compound	system	theory	remark	mean out-of-plane polar cation–anion displacement δz in the bulk crystal [Å]
shorted capacitor of polar (Pca21) Hf0.5Zr0.5O2 (001) on Ti-ended TiN(111) and under Nb-ended NbN(111)	8 cation planes thick, ordered alloy, rock-salt TiN and rock-salt NbN strained to fit the film, abrupt single-domain model, polarization counted from cubic fluorite, polarized away from the top interface	r²SCAN+rVV10	not checked against measurements; the film became distorted at an interface	0.29
a shorted capacitor of wurtzite ZnO (0001) between W(110) electrodes	8 cation planes thick, bcc W strained to fit the film, single domain	r²SCAN+rVV10	not checked against measurements	0.63
ferroelectric Pca2_1 Hf0.5Zr0.5O2(001) film sandwiched between Ti-terminated TiN(111) electrodes under short-circuit conditions	8 cation planes thick, ordered alloy, rock-salt TiN strained to fit the film, single domain, polarization counted from cubic fluorite, with Sn in place of all the outermost cations at its top interface, polarized toward the top interface	r²SCAN+rVV10	not checked against measurements	0.29